trigonal LiSnP (P3m1) was studied in r²SCAN+rVV10, where its volume per atom equals 22.2 Å3/atom.
Within DFT (PBEsol), tetragonal CaZrPd₂ (P4/mmm) is found to have a lowest zone-centre optic mode frequency (negative when imaginary) of 93.26 cm⁻¹, an ab-plane electron-phonon resistivity at 300 K of 15.11 μΩ cm, a phonon-limited resistivity along the c axis at 300 K of 25.92 μΩ cm, a λ of 0.301 and an electron mean free path at 300 K of 7.683 nm.
Within PET-OMAD-S (machine-learned potential), cubic MgCu₂Sn (Fm-3m) is found to have a formation energy per atom of -0.07 eV atom⁻¹.
CaAu5 (F-43m) (on the lattice of SrAu5) was studied in DFT (PBEsol), where its λ equals 0.537 and its electron mean free path at 300 K equals 6.298 nm.
Within DFT-LDA, monoclinic CsNaSn₂O₃ (C2) (remark: doubtful: it includes the strain energy of another functional's geometry) is found to have a formation energy per atom of -1.46 eV atom⁻¹.
monoclinic BaSr₂NiS₃O (C2/c) was studied in GAM, where its magnetic moment equals 0.25 μB/atom.
Within DFT (r2SCAN), rhombohedral NaNCO (R-3) (at p = 4 GPa) is found to have a volume per atom of 14.8 Å3/atom.
Within DFT (PBEsol), tetragonal NaAlTe₂ (I4/mcm) is found to have a formation energy per atom of -0.65 eV atom⁻¹.
tetragonal Zr₄CdGa (I422) (under uniaxial strain of -2% in the [110] direction) was studied in hybrid DFT (HSE06), where its lowest zone-centre optic mode frequency (negative when imaginary) equals 97.34 cm⁻¹.
Within hybrid DFT (HSE06), KNaBaSn (F-43m) is found to have a calculated energy gap of 1.14 eV.
Ga2AlB3N2P4 (Cm) (+0.75% biaxial strain in the (001) plane) was studied in DFT (r2SCAN), where its lowest zone-centre optic mode frequency (negative when imaginary) equals 102.5 cm⁻¹.
Within DFT-LDA, cubic Cr₂MoFe (Fm-3m) (lattice fixed to that of V₂MoFe) is found to have a density of states N(E) averaged over approximately EF ± 0.2 eV of 1.439 states/eV per atom, a spin polarisation of the electronic states near the Fermi level of 53.46 % and a maximum atom-resolved spin moment of 1.702 μ_B.
Within vdW-DF3-opt2, rhombohedral BaPdCdGa (R3m) (under uniaxial strain of -1% in the [0001] direction) is found to have a volume per atom of 25.9 Å3/atom.
Within DFT (PBEsol), tetragonal KMnSe₂ (I-4m2) (remark: without LO-TO splitting) is found to have a top zone-centre optical mode of 262 cm⁻¹.
Within AM05, trigonal Au₂CrO₂ (P-3m1) (-1% (0001) biaxial strain) (remark: doubtful: the k-mesh, or the interpolation on it, may be too coarse) is found to have a magnetic moment of 0.54 μB/atom.
monoclinic Cs₃KAu₂AsP (Pm) (-2% (001) biaxial strain) was studied in DFT (r2SCAN) (remark: doubtful), where its ε∞ (isotropic average) equals 6.338 and its n_avg (long-wavelength limit, mean over directions) equals 2.518.
tetragonal HfVAl₂ (P4/mmm) was studied in MACE-MPA-0 (machine-learned potential), where its formation energy per atom equals -0.24 eV atom⁻¹.
hexagonal Sc₂NbB₆ (P6/mmm) was studied in PET-OMAD-S (machine-learned potential), where its formation energy per atom equals -0.95 eV atom⁻¹.
Within DFT-LDA, trigonal HfTiSSe₃ (P3m1) (at p = 1.5 GPa) is found to have a density of states N(E) averaged over approximately EF ± 0.2 eV of 0.200 states/eV per atom.
orthorhombic KTlInTaSe₄ (I222) was studied in r²SCAN+D3(BJ)-ATM, where its calculated energy gap equals 1.95 eV.
Within rVV10, HfSSe (C2/m) (on the lattice of PtSSe) (remark: without LO-TO splitting) is found to have a top zone-centre optical mode of 321 cm⁻¹.
rhombohedral Ti₃S₃Se₂Te (R3) (at p = 2 GPa) was studied in r²SCAN+D3(BJ), where its lowest zone-centre optic mode frequency (negative when imaginary) equals 107.8 cm⁻¹.
Within MACE-MPA-0 (machine-learned potential), rhombohedral ordered InAs₀.₈Sb₀.₂ (R3m) is found to have a Voigt–Reuss–Hill shear modulus of 18.72 GPa, a VRH Young's modulus of 49.71 GPa, a C11 of 79.04 GPa, a C12 of 35.07 GPa, a C13 of 30.09 GPa and a C33 of 85.01 GPa.
tetragonal Mg₂Zn₂SeTe₃ (P-4m2) was studied in vdW-DF, where its formation energy per atom equals -0.78 eV atom⁻¹.
Within DFT (r2SCAN), rhombohedral ZnIn₂SiO₆ (R-3) (remark: doubtful) is found to have a hole effective mass mh* harmonically averaged over directions of 1.482 m_0.
rhombohedral MgBe₂Zn₂S₅ (R3m) was studied in DFT (PBEsol) (remark: without LO-TO splitting), where its top zone-centre optical mode equals 610 cm⁻¹.
tetragonal Ca₂Y₄Pt₅Au (I4/mmm) was studied in DFT (r2SCAN), where its formation energy per atom equals -1.15 eV atom⁻¹.
TiNbMo4 (F-43m) was studied in DFT (r2SCAN), where its density of states N(E) averaged over approximately EF ± 0.2 eV equals 0.706 states/eV per atom.
Within HSE06+D3, monoclinic Br₂ICl (C2/m) (+1.5% (001) biaxial strain) is found to have a volume per atom of 37.6 Å3/atom.
tetragonal Mg₂LaPtGa (I4mm) was studied in PET-MAD-S 1.6 (machine-learned potential), where its C44 equals 19.08 GPa, its ν_VRH equals 0.375, its aggregate compressional wave velocity VP equals 3.800 km/s, its transverse acoustic velocity vT in polycrystalline form equals 1.702 km/s and its ΘD (elastic) equals 203.8 K.
hexagonal Fr₆Se₂IBr (P-6m2) was studied in hybrid DFT (HSE06), where its formation energy per atom equals -1.22 eV atom⁻¹.
Within DFT (PBEsol), rhombohedral Ga₂NP (R3m) (+3% (0001) biaxial strain) (remark: without LO-TO splitting) is found to have a top zone-centre optical mode of 611 cm⁻¹.